Calculated properties

## NiSi2 (Fm-3m), diffusion of interstitial N, NH3 and H2 partial pressures of 1 bar each, dilute-solution approximation, compound formation neglected
RPBE + harmonic transition-state theory on rescaled r²SCAN geometries and vibrations results
remark: not checked against measurements
log₁₀ of the permeability Φ (atoms m⁻¹ s⁻¹) at 100 °C: -10.2
log₁₀ of the permeability Φ (atoms m⁻¹ s⁻¹) at 400 °C: 5.2
log₁₀ of the permeability Φ (atoms m⁻¹ s⁻¹) at 800 °C: 12.4